DFT results

Formula & Symmetry & Theory & Volume [Å³/atom] \\
\hline
Al$_{2}$InGa$_{4}$N$_{7}$ & R3m & r2SCAN meta-GGA & 9.5 \\